DFT results

| compound | space group | system | method | remark | result |
|---|---|---|---|---|---|
| Ta | Im$\bar{3}$m, cubic | O$_{\mathrm{i}}$ defect, H$_{2}$O and H$_{2}$ partial pressures of 1 bar each, compound formation neglected | RPBE on rescaled r²SCAN geometries | the same calculation in r2SCAN missed its lab check on heats of solution; beyond the dilute limit, so only a formal value | log₁₀ c$_{eq}$ (dissolved O atoms per host atom, T = 100 °C) 13.0; log₁₀ c$_{eq}$ (dissolved O atoms per host atom, T = 400 °C) 6.5; log₁₀ c$_{eq}$ (dissolved O atoms per host atom, T = 800 °C) 3.7 |
| elementary step cyclo[CH(O)CHCHCHCH]* + O* -> cyclo[CCHCH(O)CHCH]* + OH* on the Ir(211) surface | - | - | rev-vdW-DF2 | not checked against measurements | energy change of the surface reaction, each species adsorbed on its own 0.68 eV |